Computed values

At the r²SCAN on r²SCAN+rVV10 geometries level, an F atom (bonded to 3 Co of the surface) of the adsorbed product of the step MoF6 → MoF5* + F* on clean Co(0001) (at a coverage of 1.19/nm²) (remark: the product may have lower forms) shows a Bader charge of F (ground state) of -0.69 e, a Bader charge of F (with the core hole, counting its charge) of -0.04 e and an adsorbate's gain of Bader electrons with the core hole (which overstates the charge transfer) of 0.45.
According to r²SCAN on r²SCAN+rVV10 geometries, an F atom (in F4W; bonded to W, and to Ru of the surface) of reacted WF6 (split into F4W (on Al and Ru) and 2 × F (on Al and Ru)) on pristine RuAl(110) (at a coverage of 1.00/nm²) (remark: other products may be lower) has a Bader charge of F (ground state) of -0.66 e, a Bader charge of F (with the core hole, counting its charge) of -0.03 e and an adsorbate's gain of Bader electrons with the core hole (which overstates the charge transfer) of 0.68.